First-principles data

* SnGeSiN₄ [P2₁/m], (010) surface, 7.9 Å film: r²SCAN+D3(BJ) conduction band minimum below the vacuum level 5.39 eV
* brookite TiO₂, Zr(Ti), 1 in 16: HSE06 calculated maximum gap around the Fermi energy 3.941 eV, calculated electronic gap between occupied and empty levels 3.941 eV; vs experiment: undoped TiO2 (brookite, Pbca): band gap 3.2 eV (direct)
* In2AlPSb2 [P3m1]: PBE (remark: doubtful: it includes the strain energy of another functional's geometry) ΔEf -0.11 eV atom⁻¹
* Si₃H [P-3m1], sheet, 1 layer: LDA cleaving energy 0.15 J/m^2
* A15 Ta, (001) surface, 3.3 Å film: PBEsol WF 4.35 eV; vs experiment: Ta (Im-3m): work function 4.15 eV (single crystal, (001) face)
* In4NP3 [R3m], (11-20) surface, 10.2 Å film: PBE conduction band minimum below the vacuum level 4.60 eV
* Cu3Al2, (001) film, about 10 Å thick ({103} on the underlying tetragonal axes), with Sn for the outermost Al: r2SCAN (remark: doubtful) mean density of states in a window of roughly ±0.2 eV centred on EF 0.285 states/eV per atom
* zinc-blende HgSe, (110) surface, 4.3 Å film: PET-OMAD-S+D3(BJ) (machine-learned potential) surface energy 0.36 J/m^2